Calculated properties

ligand-exchange pathway from PtF₆ + SiH₂I₂ to PtF₅I + SiH₂FI in the gas phase by ωB97X-D3(BJ) -> Pt–I internuclear separation for the new bond in the first-listed product 2.60 Å, Pt-I Mayer BO (bond formed, product 1) 0.60, q_Hirshfeld(Pt) in product 1 0.81 e, r(Si–F) for the bond formed in the second product 1.60 Å, Mayer bond index for the Si-F bond formed in the second product 1.11, Hirshfeld (stockholder) charge on the second product's Si atom 0.39 e